r²SCAN gives rhombohedral MoB6O12 (R-3, No. 148) a surface energy weighted by Wulff facet area fractions of 0.54 J/m^2, a surface area fraction of the dominant form on the equilibrium crystal shape of 63 %, a Wulff shape flatness of 1, an elongation of the Wulff polyhedron of 1.04, a Wulff shape sphericity Ψ of 0.89 and a formation energy of a 5 nm nanoparticle of -2.325 eV/atom. r²SCAN gives cubic Ho2Ge2O7 (holmium pyrogermanate) (Fd-3m, No. 227) (remark: 4f moments left out) a magnetic moment of 0.00 μB/atom. r²SCAN gives hexagonal TiSi2N4 (P6_3/mmc, No. 194) a mean atomic volume of 10.5 A^3/atom. r²SCAN gives monoclinic Zr2FeSi2 (C2/m, No. 12) an incompressibility of 146 GPa.